First-principles data

formula & space group & system & method & result \\
\hline
YHf$_2$N$_2$ & R$\bar{3}$m & - & r²SCAN & theoretical electronic band gap 0.00 eV \\
LaTaO$_4$ (lanthanum tantalate) & C2/c & - & r2SCAN with spin-orbit coupling, ΔSCF scaled to measurement & Bi³⁺ A-band absorption energy 4.36 eV \\
AgNb$_3$Se$_6$ & Cmc2$_1$ & element: Ag, temperature: 600, vacancies: 0 & PET-OMat corrected by r2SCAN, by classical dynamics & log₁₀ D*_Ag (600 K, perfect crystal, value or upper limit) -4.86 log₁₀ of cm²/s; E$_a$ for Ag diffusion (perfect lattice, DFT-corrected MLIP-MD) 0.24 eV \\
Ba$_3$Si$_4$Se & R3c & - & r²SCAN & atomic volume 32.0 Å^3/atom \\
Li$_7$AsO$_2$ & Fd$\bar{3}$m & - & r²SCAN & shear modulus G 37 GPa; tensile modulus 92 GPa \\
Zn$_4$PS$_2$Br & I$\bar{4}$ & - & derived from HSE06, and from the study of doping limits (r2SCAN, against HSE06's band edges) & width of the Fermi-level window between the doping limits 0.55 eV \\
La$_6$AgSb$_5$ & I4/mmm & - & r²SCAN & bulk modulus 56 GPa \\
ZrNiGe & P-62m & (20-21) surface, no spin & r2SCAN+rVV10 & E$_{vac}$ − E$_F$ 4.17 eV \\
Pd$_4$InAl & P4/nmm & - & r2SCAN+rVV10 & atomic volume 15.2 Å^3/atom \\
Au$_2$TeBr$_6$ & R$\bar{3}$ & - & r2SCAN+rVV10 & shear modulus G 5 GPa; tensile modulus 13 GPa \\
V$_2$O$_5$ (vanadia) & P2$_1$/c & element: O & r2SCAN+U & energy to create one oxygen vacancy on a crystal facet 1.61 eV \\
Si$_3$CO$_4$ & C2/c & - & DD-RSH-CAM & theoretical electronic band gap 9.34 eV \\
Sc$_6$As$_5$Se & R3m & - & r²SCAN & shear modulus G 61 GPa; tensile modulus 149 GPa \\
SrCaSi & P4/nmm & - & r2SCAN+rVV10 & magnetic moment per atom 0.00 μB/atom \\
PbScIn9Hf(BO3)12 & P3 & - & r²SCAN & formation energy -2.44 eV atom⁻¹ \\
Ni3As4O8 & P-421c & - & r2SCAN+U & magnetic moment per atom 0.00 μB/atom \\